Calculations on a Zn atom (bonded to 4 O; 3.59 Å from the defect) at an O vacancy holding one H (charge +1; as H on metal; the missing O was bonded to 2 Ga and 1 Zn; nearest metals Zn at 1.9 Å, Ga at 1.9 Å, Ga at 1.9 Å, Ga at 3.2 Å and Ga at 3.4 Å) in amorphous In-Ga-Zn-O (In:Ga:Zn = 1:1:4) with HSE06 on r2SCAN geometries (remark: such values missed their lab check; a learned potential made the glass) yield a quadrupole coupling C_Q of ⁶⁷Zn of -18.9 MHz.

Calculations on the reaction GaCl3(g) → GaCl2* + Cl* (dissociative adsorption) at two bonded surface atoms (bare Si and bare Si) on otherwise H-passivated Si(110) surface (1.25 nm² cell) with HSE06-D3(BJ)//r2SCAN+rVV10 with a CCSD(T) cluster correction (remark: not checked against measurements) yield a reaction energy (from the separated reactants to the product) of -2.91 eV.

Calculations on the reaction Ru(C2H5)Cp(CO)2* → Ru(CH3CH)Cp(CO)2* + H* on Ru(0001) precovered with 3.8 NH per nm² (1.59 nm² cell) with harmonic transition-state theory on optB88-vdW//rev-vdW-DF2 (remark: the same calculation in rev-vdW-DF2 missed its lab check on clean surfaces' barriers; may be too fast, as any rise to the separated fragments isn't counted) yield a log10 of the forward rate constant in s⁻¹ (200 °C) of 7.0, a log10 of the forward rate constant in s⁻¹ (300 °C) of 8.2, a log10 of the forward rate constant in s⁻¹ (400 °C) of 9.0 and a log10 of the reaction probability per collision from the gas (300 °C, if the layer doesn't block it) of 0.0.

Calculations on an In atom (bonded to 5 O; to 6 O without the defect; 3.18 Å from the defect) at an O vacancy holding two H (charge 0; as two H on metals; the missing O was bonded to 4 In; nearest metals In at 2.1 Å, In at 2.4 Å, In at 2.7 Å, In at 2.8 Å and In at 3.5 Å) in In$_{2}$O$_{3}$ with an amorphous structure with r²SCAN (remark: such values missed their lab check, which had only other elements; a learned potential made the glass; includes a lasting rearrangement of the glass) yield a quadrupole coupling C_Q of ¹¹⁵In of 179 MHz and a field-gradient asymmetry η of 0.33.

Calculations on Mn substituting for Sc at the Σ5 (310)[001] symmetric tilt grain boundary in L12 Al$_{3}$Sc (0.95 solute atoms per nm²) with LDA yield a magnetic moment of the Mn solute of 2.71 μB.

Calculations on SnO2 (P42/mnm) with Sb on 2.08% of the Sn sites (5.7×10²⁰ cm⁻³) (periodic array of neutral dopants, at the undoped r2SCAN lattice, no spin-orbit coupling) with r²SCAN (remark: not checked against measurements) yield a Fermi level above the conduction band edge (undoped host with as many electrons in jellium) of 0.900 eV.

With GGA-PBEsol, we obtain for the band of the rock of CH3 bonded to C (mixed with the rock of CH2 bonded to C and N; the 4th highest in wavenumber of 4 such; one mode per cell) at the reacting site after the step Hf(NEtMe)4 → Hf(NEtMe)3* + NEtMe* on bare beta-Si$_{3}$N$_{4}$ (0001) (1.5 nm² cell) (remark: not checked against measurements; the product may have lower forms) an infrared intensity (per cell, field normal to the surface) of 0.1 km/mol.

Calculations on Rh(C$_{2}$H$_{4}$)$_{2}$(ads) on RhAl(110) with Al/Rh termination with r2SCAN+rVV10//rev-vdW-DF2 (remark: the same calculation in rev-vdW-DF2 missed its lab check) yield a formation energy (against Rh(s), CH4(g) and H2(g)) of 3.44 eV.